Computed values

compound; system; method; remark; nuclear quadrupole coupling constant C_Q of ²H [MHz]; electric-field-gradient (EFG) asymmetry η
amorphous oxide with a metal composition of In:Ga:Zn = 2:1:2; "H atom (of a hydroxyl; nearest O at 1.001 and 1.61 Å; its O has Zn at 1.94 Å (which has 4 O), Ga at 2.14 Å (5 O), In at 2.25 Å (4 O)) at interstitial H (charge -1; as a hydroxyl; nearest metals Zn at 2.4 Å, Ga at 2.5 Å, Ga at 2.6 Å, In at 2.8 Å and Ga at 2.8 Å)"; LAK on r²SCAN geometries; "such values missed their lab check, which had only other elements; a learned potential made the glass; the structure isn't a minimum in HSE06; it may ionize in a larger cell; metals trap two of the electrons, and in HSE06 such forms are almost never as stable as charge +1; includes a lasting rearrangement of the glass"; 0.183; 0.05
amorphous In-Ga oxide (In:Ga = 1:1); "H atom (neighbours Ga at 1.56 Å (which has 3 O), Ga at 2.08 Å (4 O); nearest O at 2.39 and 2.51 Å) at an O vacancy holding one H (charge +1; as H on metal; the missing O was bonded to 2 In and 2 Ga; nearest metals In at 2.2 Å, Ga at 2.4 Å, Ga at 2.4 Å, In at 2.8 Å and Ga at 3.4 Å)"; HSE06 on r²SCAN geometries; "such values missed their lab check, which had only other elements; a learned potential made the glass"; 0.077; 0.21
amorphous oxide of In and Zn in the atomic ratio 1:3; "H atom (of a hydroxyl; nearest O at 0.974 and 2.11 Å; its O has Zn at 2.08 Å (which has 4 O), Zn at 2.09 Å (4 O), In at 2.32 Å (5 O)) at an O vacancy holding two H (charge +2; as one H on metal and a hydroxyl; the missing O was bonded to 3 In and 1 Zn; nearest metals Zn at 2.1 Å, In at 2.1 Å, In at 2.2 Å, In at 2.7 Å and Zn at 2.8 Å)"; LAK on r²SCAN geometries; "such values missed their lab check, which had only other elements; a learned potential made the glass"; 0.266; 0.05
low-density amorphous InGaZnO4 (5.53 g/cm³); "H atom (neighbours Zn at 1.75 Å (which has 2 O), In at 1.80 Å (5 O); nearest O at 2.67 and 2.70 Å) at an O vacancy holding one H (charge -1; as H on metal; the missing O was bonded to 2 In, 1 Ga and 1 Zn; nearest metals Zn at 1.6 Å, In at 2.0 Å, In at 2.7 Å, Ga at 3.3 Å and Zn at 3.4 Å)"; DFT (r2SCAN); "such values missed their lab check, which had only other elements; a learned potential made the glass; metals trap two of the electrons, and in HSE06 such forms are almost never as stable as charge +1; includes a lasting rearrangement of the glass"; 0.059; 0.34
amorphous oxide with a metal composition of In:Ga:Zn = 2:1:1; "H atom (neighbours In at 1.88 Å (which has 5 O), In at 1.93 Å (4 O); nearest O at 2.52 and 2.66 Å) at interstitial H (charge -1; as H on metal; nearest metals In at 1.9 Å, In at 1.9 Å, In at 2.9 Å, Zn at 3.3 Å and Ga at 3.4 Å)"; HSE06 on r²SCAN geometries; "such values missed their lab check, which had only other elements; a learned potential made the glass; usually not the lowest form at this charge"; 0.071; 0.08
amorphous oxide with a metal composition of In:Ga:Zn = 4:1:1; "H atom (neighbours In at 1.91 Å (which has 5 O), In at 2.23 Å (4 O); nearest O at 2.62 and 2.64 Å) at an O vacancy holding one H (charge +1; as H on metal; the missing O was bonded to 3 In and 1 Ga; nearest metals In at 2.1 Å, Ga at 2.2 Å, In at 2.3 Å, In at 2.7 Å and Zn at 3.0 Å)"; HSE06 on r²SCAN geometries; "such values missed their lab check, which had only other elements; a learned potential made the glass"; 0.023; 0.18
amorphous oxide with a metal composition of In:Ga:Zn = 5:1:6; "H atom (neighbours Ga at 1.61 Å (which has 3 O), Zn at 1.72 Å (3 O); nearest O at 2.68 and 2.80 Å) at an O vacancy holding two H (charge 0; as two H on metals; the missing O was bonded to 1 In, 1 Ga and 1 Zn; nearest metals Zn at 1.9 Å, Ga at 1.9 Å, In at 2.3 Å, Zn at 3.4 Å and Zn at 3.5 Å)"; LAK on r²SCAN geometries; "such values missed their lab check, which had only other elements; a learned potential made the glass"; 0.087; 0.19
amorphous oxide with a metal composition of In:Ga:Zn = 5:1:3; "H atom (neighbours Ga at 1.70 Å (which has 3 O), In at 2.39 Å (5 O); nearest O at 2.66 and 2.84 Å) at an O vacancy holding one H (charge +1; as H on metal; the missing O was bonded to 2 In, 1 Ga and 1 Zn; nearest metals Ga at 2.0 Å, In at 2.3 Å, In at 2.5 Å, Zn at 2.5 Å and In at 3.4 Å)"; HSE06 on r²SCAN geometries; "such values missed their lab check, which had only other elements; a learned potential made the glass"; 0.045; 0.21